Computed values

With DFT-HSE06, we obtain for Pb3SnTe4 (#221) a theoretical direct band gap of 0.38 eV and a theoretical energy gap including spin-orbit interaction of 0.00 eV.
Calculations on Ga2SbP (#122) with DFT-HSE06 yield a theoretical direct band gap of 1.61 eV.